LAK on r2SCAN geometries run on a-InGaZnO4 obtained at a quenching rate of 3 K ps⁻¹, O atom (bonded to 1 In and 2 Ga; 3.09 Å from the defect) at interstitial H (charge -1; as a hydroxyl; nearest metals Ga at 2.4 Å, Ga at 2.5 Å, Zn at 2.5 Å, Ga at 2.6 Å and In at 2.7 Å) (remark: such values missed their lab check; a learned potential made the glass; metals trap two of the electrons, and in HSE06 such forms are almost never as stable as charge +1; includes a lasting rearrangement of the glass) finished: ¹⁷O NMR quadrupolar coupling parameter C_Q = 4.71 MHz